A surface Hf atom (bonded to 6 O, and to Cl of the adsorbate; 1.9 Å below the adsorbate-free surface's top heavy atom; one of 2 alike) beside intact adsorbed BCl3 on hydroxylated monoclinic HfO2(-111), with 2.3 terminal OH and 2.3 bridging OH per nm² (coverage 0.76 per nm²) was studied in HSE06 ΔSCF on r2SCAN+rVV10 geometries (remark: its lab check passed, but had no case like this; its calibration, in a metal, may not carry over; a bond of the surface opens; less sure for a transition metal in a compound), where its Hf 4f7/2 core-electron binding energy (CEBE) from the adsorbate-free substrate's vacuum level on a scale anchored to one measured line equals 21.40 eV.